Relaxed structures from a DFT study of Zn on Si's site near the interface of amorphous SiO2 on amorphous InGaZnO4

They can include metastable forms and reference structures, such as a clean host or a free molecule. Learned potentials proposed many of the starting structures, and made any amorphous part.

A periodic cell (Ga20In20O150Si34Zn21, charge +1, net moment 1 μB), relaxed in r2SCAN:
245
Lattice="11 0 0 0 11 0 0 0 26.3236" pbc="T T T"
O 6.907 4.523 0.027
Si 9.364 10.088 0.092
O 7.668 9.96 0.18
O 4.746 10.268 0.164
O 6.748 1.872 0.449
O 9.803 0.552 0.475
O 1.59 7.449 0.542
Zn 8.859 2.139 0.615
O 4.669 3.731 0.601
Zn 0.482 5.771 0.578
Ga 6.313 0.131 0.758
O 2.166 2.49 0.758
O 2.075 10.394 0.841
In 5.447 5.782 0.953
O 9.583 6.008 1.02
O 10.054 9.033 1.147
O 6.696 7.452 1.17
In 8.692 7.584 1.907
Ga 0.952 8.753 1.88
Zn 3.027 3.87 1.986
In 1.883 1.003 2.221
O 9.069 3.219 2.201
O 1.083 4.727 2.209
O 6.088 10.799 2.533
O 4.321 5.409 2.693
Zn 4.631 9.406 2.685
O 2.728 8.476 2.842
Ga 10.706 3.617 2.883
O 10.969 7.51 3.09
O 6.026 2.848 3.213
O 0.746 10.271 3.173
O 3.516 10.956 3.34
O 0.481 2.038 3.393
Zn 7.877 2.456 3.466
O 3.18 2.567 3.491
Zn 3.696 7.009 3.731
O 8.183 8.564 3.685
Ga 5.558 4.517 3.813
O 7.02 5.635 3.927
Zn 0.812 5.928 3.867
Zn 7.412 10.299 3.916
In 5.035 1.222 4.043
Ga 2.266 9.847 4.157
O 8.567 0.836 4.292
O 5.154 8.248 4.259
O 10.369 4.546 4.515
In 10.657 0.629 4.713
In 9.966 8.192 4.803
O 2.418 6.183 4.922
Zn 6.84 7.425 4.854
Ga 2.578 2.261 5.209
O 6.157 10.913 5.331
In 8.409 4.941 5.367
O 1.776 0.616 5.46
O 4.774 4.62 5.479
O 7.277 3.166 5.643
O 2.723 9.053 5.72
O 10.645 9.835 5.782
O 8.584 6.966 5.877
O 4.281 1.927 5.994
Zn 5.008 9.342 5.99
O 0.178 6.995 6.111
O 1.867 3.605 6.306
Zn 10.874 3.691 6.342
Ga 3.155 5.028 6.29
In 7.901 1.258 6.41
O 10.093 1.898 6.361
Ga 1.888 7.558 6.434
Ga 5.639 3.513 6.749
O 6.206 7.989 6.956
O 9.403 4.763 7.303
In 2.061 10.545 7.277
O 3.011 6.46 7.418
O 8.249 10.507 7.439
Ga 9.961 6.624 7.509
O 4.253 10.21 7.639
O 6.169 1.885 7.743
Zn 10.107 9.802 7.652
Ga 4.553 1.026 7.752
O 6.549 4.883 7.764
O 3.99 3.949 7.912
Ga 7.524 8.882 7.877
O 1.482 8.676 8.1
Zn 10.376 1.693 8.349
Zn 5.644 6.665 8.328
O 9.196 8.133 8.318
O 2.798 1.33 8.384
O 0.364 0.049 8.465
Ga 2.401 3.134 8.527
O 8.509 2.22 8.605
Ga 7.992 4.045 8.636
O 0.564 3.272 8.808
O 0.298 6.139 8.777
In 2.157 7.055 9.315
O 4.277 7.702 9.468
Ga 6.882 1.523 9.617
O 6.83 9.211 9.581
Zn 4.92 4.17 9.727
O 5.105 0.748 9.823
Ga 10.784 4.677 9.763
In 4.756 9.663 9.812
O 8.933 4.96 9.976
Zn 0.877 9.743 9.958
O 6.652 3.349 10.088
O 3.187 3.168 10.336
O 3.42 5.645 10.303
O 6.237 6.209 10.303
O 2.798 10.14 10.711
O 10.187 10.396 10.702
In 3.025 1.183 10.832
In 8.367 9.482 10.92
O 1.26 8.096 10.982
O 7.761 0.856 11.16
Ga 7.839 5.934 11.178
Ga 4.715 6.794 11.218
O 0.692 5.077 11.324
O 9.827 2.769 11.511
O 8.901 7.378 11.62
Ga 10.374 0.987 11.668
Zn 2.719 4.537 11.684
O 1.152 1.452 11.822
In 7.789 2.976 11.997
O 4.708 8.527 12.038
In 0.043 6.983 12.291
O 5.679 2.636 12.565
O 7.362 4.922 12.637
O 4.269 5.559 12.639
Zn 0.061 3.804 12.722
In 2.63 9.035 12.719
O 7.449 9.432 12.796
O 3.563 1.031 12.914
O 9.815 0.111 13.267
Zn 7.8 0.32 13.323
O 2.026 3.882 13.335
O 1.861 7.203 13.393
Si 4.997 1.47 13.506
O 10.255 5.476 13.591
Zn 8.44 7.915 13.591
O 10.299 8.508 13.594
Ga 5.695 9.159 13.571
O 5.861 0.134 13.704
O 1.276 10.337 13.761
In 1.736 1.617 13.909
In 5.55 4.548 13.932
O 8.149 2.149 13.989
Si 10.715 9.989 14.066
O 10.82 2.552 14.2
Zn 2.521 5.649 14.155
O 6.583 7.685 14.442
O 4.021 9.195 14.531
O 4.933 2.599 14.691
Si 9.383 2.539 14.982
Si 9.797 5.448 15.143
O 8.712 6.673 15.378
O 9.117 4.042 15.52
O 6.523 5.198 15.547
O 3.805 5.42 15.461
O 10.301 10.111 15.627
Si 7.06 6.679 15.656
O 2.437 1.779 15.791
O 0.111 5.633 16.069
Si 4.034 9.548 16.14
O 9.536 1.552 16.245
O 5.337 10.485 16.331
O 7.856 10.614 16.553
O 2.715 10.316 16.655
Si 9.425 10.992 16.656
Si 3.733 4.988 17.018
Si 2.527 0.882 17.113
O 4.463 3.568 17.129
O 6.726 7.306 17.101
O 4.266 8.259 17.068
Si 6.485 0.053 17.301
O 6.307 1.655 17.438
O 2.176 4.899 17.511
Si 0.652 5.434 17.583
Si 5.319 7.369 17.92
O 1.205 1.038 18.024
Si 4.979 2.374 18.047
O 4.569 5.949 18.038
O 3.784 1.279 18.08
O 0.612 6.913 18.245
O 9.951 10.727 18.151
O 10.69 4.452 18.451
O 6.426 10.439 18.792
Si 10.961 0.692 18.977
O 10.094 2.015 19.314
O 5.742 7.982 19.367
O 5.364 2.953 19.512
O 2.607 8.006 19.614
Si 1.141 7.317 19.704
Si 10.396 3.528 19.758
Si 5.846 9.505 19.962
O 0.465 10.981 20.328
O 3.159 4.048 20.424
O 0.143 8.364 20.43
O 4.319 9.858 20.381
O 1.28 5.98 20.592
O 0.706 3.453 20.695
Si 4.722 3.798 20.716
O 9.167 4.089 20.684
O 5.36 5.278 20.923
Si 3.315 8.71 20.899
Si 1.794 4.547 21.108
Si 0.617 9.682 21.264
O 6.702 9.694 21.311
O 2.149 9.44 21.746
O 4.045 7.544 21.769
O 4.913 2.974 22.094
Si 5.06 6.334 22.113
Si 8.836 3.937 22.264
O 7.526 3.026 22.508
O 6.497 6.954 22.473
O 10.763 9.878 22.599
O 1.97 4.68 22.703
Si 6.718 10.331 22.819
O 6.059 0.807 22.872
O 8.926 8.028 22.869
Si 6.109 2.404 23.015
O 10.158 3.378 23.013
O 8.568 5.386 23.006
O 8.291 10.583 23.147
Si 7.892 6.855 23.238
O 4.429 5.5 23.382
Si 9.44 9.487 23.394
Si 2.963 5.011 23.92
O 6.033 9.365 23.9
O 5.817 2.849 24.551
Si 10.58 3.403 24.582
O 2.402 6.301 24.749
O 0.751 2.318 24.841
O 2.991 3.651 24.818
O 7.63 6.895 24.853
O 9.773 9.47 24.971
O 2.864 9.05 25.114
O 3.003 0.883 25.181
O 10.92 4.896 25.178
O 9.146 3.142 25.339
Si 2.257 2.334 25.459
In 8.733 5.238 25.663
Si 2.79 7.533 25.731
In 6.226 8.415 25.662
Si 3.16 10.435 25.946
Si 5.972 3.186 26.122
O 4.346 7.248 26.214

A periodic cell (Ga20In20O150Si34Zn21), relaxed in r2SCAN:
245
Lattice="11 0 0 0 11 0 0 0 26.3236" pbc="T T T"
Si 9.31 10.085 0.096
O 4.748 10.297 0.106
O 7.618 9.978 0.186
O 9.764 0.561 0.387
O 6.727 1.898 0.43
O 1.563 7.488 0.521
Zn 8.832 2.14 0.644
O 4.643 3.751 0.601
Zn 0.469 5.799 0.58
O 2.163 2.517 0.746
Ga 6.284 0.166 0.758
O 2.081 10.441 0.822
In 5.429 5.796 0.941
O 9.566 6.031 1.01
O 6.688 7.453 1.157
O 10.013 9.062 1.168
In 8.676 7.584 1.938
Ga 0.932 8.768 1.894
Zn 3.013 3.902 1.992
In 1.905 1.037 2.218
O 9.031 3.243 2.193
O 1.078 4.756 2.185
O 6.083 10.822 2.524
O 4.32 5.431 2.682
Zn 4.639 9.427 2.701
Ga 10.681 3.653 2.847
O 2.715 8.504 2.819
O 10.946 7.532 3.082
O 6.014 2.882 3.18
O 0.747 10.298 3.154
O 0.446 2.059 3.325
O 3.531 10.972 3.324
O 3.18 2.555 3.439
Zn 7.871 2.534 3.535
Zn 3.694 7.034 3.705
O 8.168 8.596 3.685
Ga 5.573 4.549 3.809
O 7.033 5.68 3.903
Zn 0.801 5.949 3.878
Zn 7.415 10.338 3.915
In 5.042 1.255 4.043
Ga 2.269 9.884 4.139
O 5.151 8.262 4.236
O 8.574 0.866 4.289
O 10.322 4.612 4.437
In 10.667 0.666 4.688
In 9.955 8.233 4.806
O 2.416 6.253 4.893
Zn 6.828 7.447 4.871
Ga 2.591 2.303 5.18
O 6.151 10.927 5.314
O 1.784 0.652 5.424
In 8.389 4.993 5.395
O 4.79 4.673 5.462
O 7.301 3.187 5.572
O 2.737 9.107 5.699
O 10.637 9.882 5.768
O 8.577 7.021 5.881
O 4.275 1.945 5.981
O 1.822 3.716 6.039
Zn 5.009 9.35 5.973
O 0.182 7.049 6.088
Zn 10.904 3.741 6.23
O 10.143 1.938 6.334
Ga 3.136 5.054 6.281
In 7.943 1.312 6.409
Ga 1.896 7.609 6.387
Ga 5.596 3.582 6.792
O 6.214 7.967 6.911
O 9.509 4.791 7.227
In 2.102 10.626 7.259
O 2.987 6.523 7.376
O 8.232 10.527 7.423
Ga 10.021 6.646 7.52
Zn 10.113 9.886 7.648
O 4.272 10.236 7.603
O 6.193 1.962 7.707
O 6.682 4.912 7.67
Ga 4.603 1.049 7.761
O 3.938 4.052 7.801
Ga 7.556 8.856 7.802
O 1.527 8.758 8.085
Zn 10.488 1.81 8.329
O 9.245 8.173 8.29
O 0.401 0.121 8.434
O 2.876 1.397 8.441
Zn 5.767 6.534 8.358
O 8.562 2.217 8.508
Ga 8.032 4.028 8.624
Ga 2.613 3.224 8.747
O 0.745 3.328 8.806
O 0.384 6.234 8.776
In 2.248 7.164 9.275
O 4.458 7.582 9.393
O 6.867 9.117 9.514
Ga 6.968 1.488 9.553
O 5.202 0.712 9.738
Ga 10.923 4.73 9.685
In 4.818 9.601 9.725
O 9.078 5.021 9.775
Zn 0.944 9.778 9.903
O 6.821 3.306 10.118
O 6.423 6.151 10.433
O 3.289 3.206 10.524
O 3.175 5.9 10.588
O 2.912 10.099 10.61
O 10.246 10.316 10.66
In 3.117 1.134 10.834
In 8.41 9.425 10.825
O 7.785 0.663 11.044
Zn 5.138 3.749 10.987
O 1.288 8.178 10.966
Ga 8.081 5.829 11.146
Ga 4.803 6.688 11.194
O 9.755 2.502 11.317
O 0.585 4.975 11.4
O 9.037 7.355 11.603
Ga 10.481 0.855 11.674
O 1.227 1.378 11.79
Zn 2.586 4.733 11.906
O 4.715 8.404 12.021
In 7.773 2.753 12.064
In 0.116 6.994 12.231
O 5.72 2.376 12.371
O 4.642 5.11 12.38
O 8.391 4.677 12.52
Zn 10.389 3.917 12.564
In 2.652 8.908 12.688
O 7.486 9.342 12.698
O 3.587 0.934 12.898
O 1.993 6.965 13.242
O 9.87 10.98 13.262
Zn 7.862 0.148 13.376
Si 5.036 1.397 13.5
Ga 5.701 9.117 13.493
O 2.442 3.893 13.599
Zn 8.472 7.881 13.565
O 5.915 0.034 13.658
O 10.346 8.372 13.696
O 1.319 10.197 13.744
In 1.796 1.768 13.828
O 10.645 5.499 13.842
O 8.176 1.964 14.043
O 10.777 2.597 13.996
Si 10.776 9.88 14.092
In 4.516 4.271 14.416
O 6.622 7.735 14.42
O 4.042 9.174 14.491
Zn 1.686 5.591 14.558
O 4.803 2.278 14.806
Si 9.454 2.447 14.932
O 6.257 5.126 15.019
Si 9.773 5.368 15.208
O 8.578 6.473 15.307
O 9.131 3.936 15.505
Si 6.891 6.495 15.45
O 10.303 10.018 15.648
O 3.284 5.554 15.693
O 1.997 1.825 15.838
Si 4.047 9.593 16.072
O 9.732 1.504 16.21
O 0.032 5.605 16.239
O 5.353 10.513 16.307
O 7.87 10.729 16.532
O 2.723 10.376 16.55
Si 9.47 10.969 16.646
O 6.542 6.942 16.97
O 4.262 8.309 17.022
Si 2.411 0.902 17.063
O 4.375 3.744 17.107
Si 3.466 5.078 17.231
Si 6.476 0.153 17.251
O 6.258 1.757 17.37
Si 0.472 5.422 17.787
O 3.716 1.383 17.923
Si 4.907 2.462 17.938
O 1.98 4.833 17.853
Si 5.251 7.351 17.86
O 1.233 0.904 18.176
O 4.318 6.067 18.189
O 9.933 10.681 18.163
O 0.431 6.927 18.372
O 10.441 4.461 18.559
O 6.422 10.558 18.76
Si 10.917 0.632 19.034
O 5.831 8.037 19.219
O 10.043 1.966 19.333
O 5.267 2.984 19.436
O 2.507 8.033 19.607
Si 10.276 3.469 19.83
Si 1.062 7.327 19.793
Si 5.85 9.542 19.866
O 4.301 9.845 20.254
O 0.328 10.964 20.439
O 3.095 4.008 20.481
O 1.254 5.973 20.638
O 0.099 8.351 20.578
O 0.624 3.453 20.712
Si 4.673 3.776 20.697
O 9.047 3.997 20.756
Si 3.297 8.735 20.844
O 5.313 5.257 20.886
Si 1.73 4.524 21.143
O 6.661 9.696 21.25
Si 0.605 9.685 21.364
O 4.053 7.562 21.682
O 2.176 9.492 21.734
O 4.913 2.93 22.05
Si 5.028 6.33 22.064
Si 8.779 3.898 22.346
O 6.478 6.913 22.43
O 7.49 2.98 22.621
O 1.888 4.664 22.737
O 10.813 9.831 22.742
O 8.904 7.997 22.84
Si 6.713 10.299 22.772
O 6.029 0.762 22.875
Si 6.053 2.357 23.036
O 10.132 3.367 23.047
O 8.525 5.365 23.05
O 8.297 10.554 23.063
Si 7.852 6.847 23.237
O 4.364 5.51 23.321
Si 9.412 9.445 23.406
O 6.068 9.304 23.847
Si 2.914 5.038 23.915
O 5.699 2.8 24.555
Si 10.571 3.42 24.613
O 2.38 6.347 24.724
O 0.746 2.337 24.842
O 2.975 3.69 24.822
O 7.587 6.911 24.844
O 9.657 9.395 24.992
O 2.85 9.084 25.094
O 3.001 0.917 25.151
O 10.914 4.921 25.177
O 9.143 3.167 25.378
Si 2.252 2.361 25.456
In 8.709 5.259 25.666
Si 2.769 7.57 25.721
In 6.205 8.442 25.667
Si 3.152 10.471 25.924
Si 5.927 3.194 26.108
O 4.322 7.272 26.201
O 6.855 4.542 26.266

A periodic cell (Ga20In20O150Si34Zn21, charge +1, net moment 1 μB), relaxed in r2SCAN:
245
Lattice="11 0 0 0 11 0 0 0 26.3236" pbc="T T T"
O 6.89 4.546 0.012
Si 9.36 10.104 0.099
O 4.74 10.286 0.149
O 7.663 9.979 0.167
O 6.739 1.892 0.433
O 9.797 0.564 0.498
O 1.58 7.469 0.53
Zn 8.85 2.15 0.614
O 4.658 3.751 0.614
Zn 0.479 5.787 0.573
Ga 6.307 0.15 0.741
O 2.16 2.496 0.743
O 2.07 10.404 0.821
In 5.437 5.805 0.948
O 9.578 6.015 1.021
O 10.04 9.038 1.147
O 6.676 7.48 1.176
In 8.678 7.587 1.902
Ga 0.947 8.758 1.868
Zn 3.025 3.883 1.968
In 1.892 1.008 2.2
O 9.075 3.237 2.192
O 1.092 4.737 2.186
O 6.091 10.8 2.513
O 4.331 5.423 2.69
Zn 4.64 9.401 2.67
O 2.744 8.479 2.822
Ga 10.719 3.624 2.86
O 10.982 7.515 3.076
O 6.042 2.85 3.184
O 0.746 10.27 3.151
O 3.525 10.957 3.313
O 0.494 2.047 3.375
Zn 7.889 2.466 3.455
O 3.183 2.566 3.451
Zn 3.704 7.016 3.725
O 8.186 8.566 3.676
Ga 5.582 4.52 3.782
O 7.043 5.642 3.895
Zn 0.821 5.935 3.851
Zn 7.421 10.3 3.887
In 5.047 1.224 4.011
Ga 2.273 9.854 4.13
O 8.576 0.837 4.257
O 5.166 8.251 4.258
O 10.39 4.55 4.493
In 10.661 0.627 4.679
In 9.979 8.202 4.783
O 2.431 6.16 4.898
Zn 6.855 7.416 4.854
Ga 2.566 2.245 5.159
In 8.432 4.942 5.335
O 6.182 10.923 5.309
O 1.772 0.598 5.415
O 4.806 4.61 5.447
O 7.296 3.177 5.628
O 2.683 9.044 5.693
O 8.609 6.962 5.847
O 10.6 9.854 5.78
O 4.267 1.912 5.931
Zn 5.057 9.325 5.973
O 0.205 7.005 6.077
Ga 3.188 5.007 6.248
O 10.102 1.896 6.319
O 1.885 3.591 6.28
Zn 10.888 3.683 6.311
In 7.915 1.248 6.372
Ga 1.912 7.54 6.418
Ga 5.663 3.541 6.746
O 6.23 7.962 6.964
In 2.033 10.511 7.235
O 9.434 4.766 7.274
O 3.104 6.47 7.349
Ga 9.999 6.622 7.471
O 8.195 10.524 7.499
Ga 4.542 0.992 7.635
O 4.262 10.176 7.574
O 6.151 1.869 7.675
Zn 10.066 9.837 7.653
O 6.569 4.908 7.756
O 4.009 3.955 7.872
Ga 7.552 8.841 7.886
O 1.546 8.644 8.15
O 2.795 1.289 8.289
Zn 10.383 1.702 8.317
O 9.24 8.12 8.279
O 0.354 0.048 8.437
Ga 2.422 3.098 8.442
Zn 5.652 6.662 8.389
O 8.507 2.224 8.524
Ga 7.999 4.038 8.594
O 0.364 6.132 8.72
O 0.584 3.263 8.763
In 2.297 6.94 9.25
Ga 6.857 1.488 9.486
O 4.317 7.688 9.512
O 6.864 9.082 9.604
O 5.089 0.698 9.745
Ga 10.797 4.681 9.684
In 4.802 9.625 9.738
Zn 4.899 4.2 9.777
O 8.945 4.952 9.922
Zn 0.933 9.716 9.89
O 6.654 3.298 10.038
O 3.184 3.097 10.238
O 3.436 5.598 10.407
O 6.174 6.113 10.414
In 3.071 1.138 10.715
O 2.801 10.087 10.66
O 10.25 10.237 10.742
O 1.229 7.885 10.931
O 7.716 0.729 10.984
In 8.313 9.569 10.968
Ga 7.831 5.856 11.149
O 0.562 5.057 11.313
O 9.891 2.585 11.447
Ga 4.636 6.771 11.35
Zn 2.536 4.403 11.573
Ga 10.479 0.845 11.659
O 8.833 7.32 11.691
O 1.251 1.269 11.821
In 7.868 2.735 11.863
O 4.82 8.591 12.079
In 10.874 6.868 12.235
O 2.022 7.653 12.203
O 5.73 2.48 12.482
O 7.601 4.701 12.564
Zn 10.981 3.757 12.721
In 2.906 9.527 12.786
O 3.629 0.774 12.87
O 4.389 5.584 12.856
O 7.564 9.434 12.926
O 9.874 0.014 13.277
O 2.067 3.697 13.268
Si 5.023 1.376 13.477
O 10.442 8.399 13.638
Ga 5.778 9.109 13.63
Zn 7.894 0.225 13.652
In 5.857 4.396 13.705
O 10.36 5.45 13.689
Zn 8.507 7.881 13.683
O 5.923 0.094 13.812
In 1.749 1.622 13.889
O 1.316 10.343 13.93
O 8.168 2.1 14.002
Si 10.76 9.915 14.118
O 10.823 2.489 14.204
Zn 2.959 4.967 14.278
O 4.783 2.6 14.546
O 6.618 7.669 14.506
O 4.068 9.197 14.605
Si 9.415 2.495 14.994
Si 9.819 5.403 15.213
O 8.679 6.587 15.393
O 9.124 3.991 15.535
O 6.423 5.134 15.469
O 10.191 10.007 15.639
Si 7.014 6.583 15.672
O 2.478 1.788 15.766
O 3.459 5.819 15.77
O 0.084 5.618 16.179
Si 4.054 9.582 16.212
O 9.568 1.506 16.257
O 5.31 10.576 16.383
O 7.818 10.674 16.602
O 2.72 10.341 16.705
Si 9.412 10.96 16.691
Si 2.529 0.921 17.116
O 4.373 3.712 17.116
O 6.697 7.143 17.145
Si 3.587 5.124 17.201
O 4.335 8.325 17.156
Si 6.451 0.165 17.342
O 6.264 1.774 17.402
Si 0.573 5.454 17.707
O 2.079 4.875 17.803
O 1.183 1.088 17.991
Si 4.932 2.506 18.009
Si 5.33 7.372 18
O 3.763 1.379 18.075
O 4.479 6.025 18.235
O 9.972 10.709 18.173
O 0.52 6.953 18.323
O 10.548 4.49 18.514
O 6.396 10.574 18.842
Si 10.971 0.711 18.978
O 10.077 2.011 19.334
O 5.834 8.054 19.387
O 5.335 3.057 19.478
O 2.559 8.039 19.652
Si 10.342 3.528 19.798
Si 1.09 7.357 19.767
Si 5.846 9.576 19.98
O 0.52 0.015 20.318
O 4.302 9.876 20.377
O 3.146 4.119 20.464
O 0.11 8.415 20.497
O 0.682 3.482 20.695
Si 4.71 3.857 20.721
O 9.11 4.068 20.722
O 1.229 6.022 20.659
O 5.38 5.318 20.95
Si 3.298 8.739 20.921
Si 1.761 4.58 21.13
Si 0.619 9.739 21.295
O 6.692 9.759 21.333
O 4.045 7.576 21.777
O 2.147 9.476 21.787
O 4.906 2.993 22.073
Si 5.058 6.369 22.135
Si 8.808 3.955 22.305
O 6.49 6.99 22.514
O 7.5 3.053 22.572
O 10.739 9.976 22.606
O 1.933 4.68 22.729
Si 6.697 10.369 22.849
O 6.025 0.836 22.907
O 8.926 8.073 22.875
Si 6.072 2.432 23.033
O 10.144 3.396 23.024
O 8.564 5.42 23.028
O 8.266 10.621 23.191
Si 7.898 6.896 23.257
O 4.406 5.519 23.382
Si 9.432 9.535 23.406
Si 2.944 5.026 23.925
O 6.005 9.389 23.909
O 5.755 2.879 24.561
Si 10.576 3.416 24.589
O 2.386 6.318 24.748
O 0.744 2.327 24.832
O 2.985 3.667 24.823
O 7.648 6.938 24.873
O 9.787 9.502 24.977
O 2.86 9.064 25.097
O 2.998 0.895 25.161
O 10.916 4.908 25.181
O 9.141 3.156 25.346
Si 2.251 2.343 25.447
In 8.728 5.252 25.663
Si 2.781 7.551 25.722
In 6.215 8.437 25.665
Si 3.156 10.448 25.928
Si 5.954 3.208 26.125
O 4.336 7.265 26.205

A periodic cell (Ga20In20O150Si34Zn21, charge +1, net moment 1 μB), relaxed in r2SCAN:
245
Lattice="11 0 0 0 11 0 0 0 26.3236" pbc="T T T"
O 6.929 4.51 0.013
Si 9.387 10.082 0.087
O 4.769 10.248 0.148
O 7.691 9.944 0.173
O 6.766 1.855 0.435
O 9.822 0.542 0.488
O 1.604 7.428 0.528
Zn 8.875 2.131 0.613
O 4.692 3.715 0.589
Zn 0.496 5.749 0.587
Ga 6.333 0.114 0.752
O 2.186 2.477 0.75
O 2.094 10.379 0.826
In 5.462 5.759 0.951
O 9.593 5.986 1.004
O 10.076 9.014 1.13
O 6.697 7.44 1.162
In 8.701 7.572 1.864
Ga 0.967 8.723 1.868
Zn 3.023 3.857 1.984
In 1.886 0.981 2.205
O 9.068 3.204 2.205
O 1.086 4.71 2.223
O 6.095 10.771 2.523
O 4.319 5.38 2.684
Zn 4.645 9.378 2.672
O 2.758 8.45 2.82
Ga 10.708 3.596 2.885
O 10.993 7.483 3.073
O 6.017 2.809 3.203
O 0.76 10.238 3.157
O 3.524 10.94 3.318
O 0.476 2.007 3.369
Zn 7.872 2.433 3.463
O 3.178 2.56 3.493
O 8.191 8.549 3.638
Zn 3.7 6.979 3.722
Ga 5.544 4.473 3.806
O 7.016 5.581 3.892
Zn 0.801 5.905 3.908
Zn 7.408 10.271 3.912
In 5.04 1.187 4.046
Ga 2.283 9.821 4.133
O 8.559 0.808 4.284
O 5.172 8.207 4.252
O 10.377 4.5 4.529
In 10.653 0.61 4.7
Zn 6.858 7.387 4.779
In 9.962 8.183 4.764
O 2.442 6.158 4.943
Ga 2.585 2.24 5.203
In 8.398 4.903 5.348
O 6.144 10.863 5.33
O 1.773 0.599 5.434
O 4.78 4.596 5.485
O 7.269 3.125 5.628
O 2.752 9.02 5.687
O 8.557 6.944 5.819
O 10.628 9.817 5.764
O 4.282 1.906 5.994
O 0.165 6.951 6.038
Zn 5.002 9.286 5.995
O 1.893 3.579 6.347
Ga 3.186 5.03 6.321
In 7.904 1.225 6.406
O 10.085 1.863 6.357
Zn 10.858 3.655 6.377
Ga 1.876 7.532 6.411
Ga 5.642 3.487 6.761
O 6.162 7.972 7.041
In 2.023 10.518 7.243
O 9.388 4.751 7.28
Ga 9.938 6.61 7.448
O 2.966 6.433 7.476
O 8.242 10.486 7.46
Zn 10.103 9.748 7.646
Ga 4.534 0.995 7.747
O 6.165 1.843 7.732
O 6.589 4.859 7.718
O 4.226 10.169 7.653
Ga 7.494 8.878 7.93
O 4.024 3.955 7.952
O 1.427 8.645 7.972
O 2.759 1.305 8.314
Zn 5.715 6.563 8.324
O 9.165 8.091 8.283
Zn 10.341 1.639 8.366
Ga 2.345 3.106 8.377
O 0.349 0.013 8.451
O 8.492 2.212 8.609
Ga 7.995 4.037 8.632
O 0.505 3.261 8.744
O 0.301 6.113 8.692
In 2.034 7.154 9.309
Ga 6.855 1.513 9.598
O 4.123 7.568 9.625
O 6.766 9.286 9.612
Ga 10.762 4.681 9.711
O 5.027 0.787 9.791
In 4.673 9.655 9.771
Zn 4.857 3.935 9.888
O 8.93 4.982 9.944
Zn 0.79 9.857 10.041
O 6.65 3.349 10.077
O 3.034 3.188 10.202
O 6.417 6.431 10.242
O 2.771 10.141 10.713
O 10.085 10.535 10.684
In 2.98 1.187 10.786
O 1.155 8.16 10.917
In 8.268 9.646 10.995
O 7.635 0.87 11.18
Ga 7.934 5.978 11.193
Ga 5 7.057 11.206
O 0.616 5.15 11.263
O 4.011 5.236 11.321
O 9.768 2.804 11.536
Zn 2.321 4.242 11.635
Ga 10.358 1.062 11.71
O 8.914 7.464 11.663
O 1.139 1.516 11.795
In 7.746 2.975 12.007
O 4.79 8.718 12.036
In 0.06 7.039 12.298
O 5.634 2.737 12.599
O 7.37 4.944 12.605
O 4.542 5.829 12.604
In 2.631 9.048 12.741
Zn 10.91 3.877 12.801
O 3.536 1.102 12.864
O 7.484 9.519 12.924
O 9.805 0.14 13.282
O 1.921 7.181 13.306
O 1.937 3.892 13.436
Zn 7.805 0.38 13.498
Si 4.948 1.534 13.501
O 10.221 5.557 13.614
Zn 8.479 7.963 13.62
Ga 5.716 9.252 13.632
O 5.832 0.219 13.735
O 10.345 8.549 13.656
O 1.293 10.4 13.742
In 1.721 1.737 13.91
In 5.587 4.528 14.007
O 8.1 2.219 14.062
Si 10.74 10.049 14.083
Zn 2.394 5.628 14.23
O 10.764 2.526 14.258
O 6.57 7.696 14.427
O 4.02 9.219 14.543
O 4.827 2.618 14.722
Si 9.357 2.582 15.053
Si 9.796 5.511 15.174
O 3.859 5.405 15.387
O 8.726 6.746 15.419
O 9.132 4.104 15.567
O 6.58 5.229 15.575
O 10.353 10.215 15.649
Si 7.068 6.728 15.661
O 2.481 1.802 15.792
O 0.143 5.682 16.061
Si 4.026 9.558 16.154
O 9.452 1.61 16.335
O 5.357 10.456 16.342
O 7.874 10.594 16.552
Si 9.431 0.033 16.686
O 2.721 10.342 16.671
Si 3.782 4.995 16.956
Si 2.544 0.909 17.119
O 4.512 3.579 17.11
O 6.713 7.377 17.09
O 4.227 8.263 17.08
Si 6.503 0.04 17.304
O 6.324 1.643 17.424
O 2.219 4.912 17.44
Si 0.701 5.45 17.568
Si 5.309 7.39 17.915
O 1.21 1.077 18.011
Si 5.009 2.384 18.037
O 4.596 5.952 17.998
O 3.8 1.304 18.087
O 0.674 6.92 18.245
O 9.959 10.746 18.177
O 10.745 4.461 18.439
O 6.446 10.442 18.801
Si 10.983 0.713 18.984
O 10.114 2.034 19.328
O 5.732 7.989 19.367
O 5.405 2.971 19.495
O 2.651 8.011 19.635
Si 1.184 7.325 19.71
Si 10.431 3.549 19.752
Si 5.866 9.506 19.97
O 0.516 10.995 20.319
O 3.192 4.055 20.4
O 0.18 8.376 20.422
O 4.348 9.873 20.411
O 1.312 5.987 20.599
O 0.741 3.459 20.687
Si 4.754 3.81 20.7
O 9.209 4.122 20.68
O 5.381 5.293 20.916
Si 3.347 8.718 20.924
Si 1.833 4.55 21.099
Si 0.648 9.695 21.259
O 6.738 9.68 21.31
O 4.076 7.553 21.796
O 2.173 9.446 21.761
O 4.946 2.981 22.075
Si 5.09 6.337 22.12
Si 8.869 3.944 22.258
O 7.556 3.032 22.488
O 6.532 6.95 22.472
O 10.777 9.897 22.581
O 2.015 4.665 22.692
O 6.086 0.809 22.844
Si 6.74 10.33 22.814
O 8.958 8.03 22.869
Si 6.14 2.405 22.995
O 10.187 3.374 23.005
O 8.6 5.386 23.019
Si 7.925 6.859 23.242
O 8.31 10.584 23.151
O 4.466 5.492 23.385
Si 9.465 9.494 23.389
Si 2.998 4.999 23.915
O 6.048 9.369 23.894
O 5.848 2.84 24.534
Si 10.607 3.386 24.576
O 2.425 6.287 24.734
O 0.779 2.301 24.828
O 3.02 3.637 24.811
O 7.658 6.901 24.855
O 9.808 9.483 24.962
O 2.884 9.034 25.104
O 3.031 0.87 25.173
O 10.947 4.876 25.178
O 9.171 3.119 25.329
Si 2.283 2.32 25.45
In 8.755 5.219 25.64
Si 2.807 7.516 25.721
In 6.229 8.405 25.653
Si 3.181 10.419 25.935
Si 5.995 3.172 26.108
O 4.36 7.229 26.207
